| Formula | Space group | Theory | Result |
|---|---|---|---|
| CaCuLaRh | Amm2, #38 | r2SCAN | Cu 3d orbital occupancy per atom 9.7; occupied Cu 3d band center relative to the Fermi level -3.12 eV |
| AgIrMg$_{5}$ | P4/mmm, #123 | r2SCAN | Ir 5d orbital occupancy per atom 8.9; occupied Ir 5d band center relative to the Fermi level -2.26 eV; Ag 4d orbital occupancy per atom 9.9; occupied Ag 4d band center relative to the Fermi level -5.35 eV |
| La$_{4}$NiSi$_{3}$ | Pmm2, #25 | r2SCAN | La 5d orbital occupancy per atom 2.2; occupied La 5d band center relative to the Fermi level -1.83 eV; La 4f orbital occupancy per atom 0.1; occupied La 4f band center relative to the Fermi level -1.47 eV; Ni 3d orbital occupancy per atom 8.9; occupied Ni 3d band center relative to the Fermi level -1.84 eV |
| Bi$_{4}$Hf$_{3}$Ni$_{4}$ | I$\bar{4}$2m, #121 | r2SCAN | Hf 5d orbital occupancy per atom 3.1; band center ε_5d − E$_{VBM}$ of occupied Hf states -2.36 eV; Ni 3d orbital occupancy per atom 8.9; band center ε_3d − E$_{VBM}$ of occupied Ni states -1.99 eV; Bi 6s orbital occupancy per atom 1.6; band center ε_6s − E$_{VBM}$ of occupied Bi states -11.37 eV |
| Ga$_{2}$MnZr$_{2}$ | P4/mbm, #127 | r2SCAN | Ga 4p orbital occupancy per atom 2.5; occupied Ga 4p band center relative to the Fermi level -2.56 eV |
| Cu$_{2}$Fe$_{3}$O$_{24}$P$_{6}$Sn | P1, #1 | r2SCAN+U | Cu 3d orbital occupancy per atom 9.2; band center ε_3d − E$_{VBM}$ of occupied Cu states -3.55 eV; Fe 3d orbital occupancy per atom 5.6; band center ε_3d − E$_{VBM}$ of occupied Fe states -5.60 eV; Sn 5s orbital occupancy per atom 0.6; band center ε_5s − E$_{VBM}$ of occupied Sn states -8.45 eV |
| CrGaMn$_{4}$ | C2/m, #12 | r2SCAN | Ga 4p orbital occupancy per atom 3.0; occupied Ga 4p band center relative to the Fermi level -3.57 eV |
| Ga$_{5}$NiRh$_{4}$ | P4/mmm, #123 | r2SCAN | Ga 4p orbital occupancy per atom 2.1; occupied Ga 4p band center relative to the Fermi level -4.94 eV |
| YInGe2 | P4/mmm | r2SCAN | Y 4d orbital occupancy per atom 2.3; occupied Y 4d band center relative to the Fermi level -3.10 eV; In 5s orbital occupancy per atom 1.1; occupied In 5s band center relative to the Fermi level -5.68 eV; In 5p orbital occupancy per atom 1.8; occupied In 5p band center relative to the Fermi level -4.21 eV |
| CuGePdPt | F$\bar{4}$3m, #216 | r2SCAN | Pd 4d orbital occupancy per atom 9.4; occupied Pd 4d band center relative to the Fermi level -3.50 eV; Pt 5d orbital occupancy per atom 9.1; occupied Pt 5d band center relative to the Fermi level -3.85 eV; Cu 3d orbital occupancy per atom 9.8; occupied Cu 3d band center relative to the Fermi level -2.77 eV |
| PdPt$_{6}$Sb | P4/mmm, #123 | r2SCAN | Sb 5p orbital occupancy per atom 3.0; occupied Sb 5p band center relative to the Fermi level -5.87 eV |
| Na2MoO2F4·H2O | P212121 | r2SCAN+rVV10 | Mo 4d orbital occupancy per atom 3.2; band center ε_4d − E$_{VBM}$ of occupied Mo states -3.77 eV; O 2p orbital occupancy per atom 4.7; band center ε_2p − E$_{VBM}$ of occupied O states -1.81 eV; H 1s orbital occupancy per atom 0.3; band center ε_1s − E$_{VBM}$ of occupied H states -5.58 eV |
| BaAl2Sn2 | Pnma | r2SCAN | Sn 5p orbital occupancy per atom 3.2; occupied Sn 5p band center relative to the Fermi level -2.79 eV |
| C12H20S6 | I41/a | r2SCAN+rVV10 | C 2p orbital occupancy per atom 3.2; H 1s orbital occupancy per atom 0.7; band center ε_1s − E$_{VBM}$ of occupied H states -5.24 eV; S 3p orbital occupancy per atom 4.1; band center ε_3p − E$_{VBM}$ of occupied S states -2.90 eV |
| In$_{2}$O$_{6}$Zn$_{3}$ | R3m, #160 | r2SCAN | Zn 3d orbital occupancy per atom 9.9; band center ε_3d − E$_{VBM}$ of occupied Zn states -4.39 eV; In 5s orbital occupancy per atom 0.5; band center ε_5s − E$_{VBM}$ of occupied In states -5.17 eV; In 5p orbital occupancy per atom 0.7; band center ε_5p − E$_{VBM}$ of occupied In states -3.57 eV |
| LiRu$_{5}$V$_{4}$ | P4/mmm, #123 | r2SCAN | V 3d orbital occupancy per atom 3.8; occupied V 3d band center relative to the Fermi level -2.87 eV; Ru 4d orbital occupancy per atom 7.3; occupied Ru 4d band center relative to the Fermi level -3.22 eV |
| ordered Cs$_{0.75}$K$_{0.25}$I | Cmmm, #65 | r2SCAN+rVV10 | Cs 5p orbital occupancy per atom 6.0; band center ε_5p − E$_{VBM}$ of occupied Cs states -6.84 eV; K 3p orbital occupancy per atom 6.0; band center ε_3p − E$_{VBM}$ of occupied K states -12.40 eV; I 5p orbital occupancy per atom 5.8; band center ε_5p − E$_{VBM}$ of occupied I states -0.39 eV |
| MnO$_{11}$P$_{4}$ | P$\bar{1}$, #2 | r2SCAN+U | Mn 3d orbital occupancy per atom 5.1; band center ε_3d − E$_{VBM}$ of occupied Mn states -1.81 eV; P 3p orbital occupancy per atom 1.0; band center ε_3p − E$_{VBM}$ of occupied P states -7.36 eV; O 2p orbital occupancy per atom 4.8; band center ε_2p − E$_{VBM}$ of occupied O states -4.79 eV |
| Ce3Si2S8Cl | C2/c | r2SCAN | Ce 5d orbital occupancy per atom 1.6; Ce 4f orbital occupancy per atom 1.2; band center ε_4f − E$_{VBM}$ of occupied Ce states -0.22 eV; Si 3p orbital occupancy per atom 2.1; S 3p orbital occupancy per atom 4.6; band center ε_3p − E$_{VBM}$ of occupied S states -3.14 eV |
| BiF$_{7}$Si | P2$_{1}$, #4 | r2SCAN | Bi 6s orbital occupancy per atom 1.9; band center ε_6s − E$_{VBM}$ of occupied Bi states -6.47 eV; Bi 6p orbital occupancy per atom 0.9; band center ε_6p − E$_{VBM}$ of occupied Bi states -4.02 eV; Si 3p orbital occupancy per atom 0.6; band center ε_3p − E$_{VBM}$ of occupied Si states -4.63 eV |
| ordered Pd$_{8}$Sb$_{0.5}$P$_{2.5}$ | P$\bar{1}$, #2 | r2SCAN | P 3p orbital occupancy per atom 3.5; occupied P 3p band center relative to the Fermi level -5.18 eV |
| K3Zn2F7 | I4/mmm | r2SCAN | K 3p orbital occupancy per atom 6.0; band center ε_3p − E$_{VBM}$ of occupied K states -10.87 eV; Zn 3d orbital occupancy per atom 10; band center ε_3d − E$_{VBM}$ of occupied Zn states -3.24 eV; F 2p orbital occupancy per atom 5.8; band center ε_2p − E$_{VBM}$ of occupied F states -2.54 eV |
| AuBi$_{2}$CsK$_{4}$ | P6$_{3}$/mmc, #194 | r2SCAN+rVV10 | Bi 6s orbital occupancy per atom 1.8; band center ε_6s − E$_{VBM}$ of occupied Bi states -9.63 eV; Bi 6p orbital occupancy per atom 4.5; band center ε_6p − E$_{VBM}$ of occupied Bi states -0.75 eV |
| CsEuO$_{8}$S$_{2}$ | P$\bar{3}$, #147 | r2SCAN | Cs 5p orbital occupancy per atom 6.0; band center ε_5p − E$_{VBM}$ of occupied Cs states -5.56 eV; Eu 5d orbital occupancy per atom 1.1; band center ε_5d − E$_{VBM}$ of occupied Eu states -4.23 eV; Eu 4f orbital occupancy per atom 6.2; band center ε_4f − E$_{VBM}$ of occupied Eu states -0.83 eV |